First-principles data

formula	symmetry	system	method	remark	result
CaTi2O4-type Al2MgO4	-	As incorporated on the Al sublattice, sublattice concentration 1/20	HSE06	-	calculated max. energy gap near EF 5.094 eV; calculated HOMO-LUMO energy gap ΔEHL 5.094 eV
Ni2In3	P-3m1	(11-20) surface, 4.4 Å film	r²SCAN+rVV10	doubtful: the k-mesh, or the interpolation on it, may be too coarse	work function φ 4.39 eV
SnGaIn6P6	R3, #146	far configuration	HSE06	doubtful: it includes the strain energy of another functional's geometry	E(pair) − E(isolated defects) -0.465 eV
Ni8Co3	C2/m, #12	-	r²SCAN	without LO-TO splitting	maximum zone-center phonon frequency (no LO-TO splitting) 286 1/cm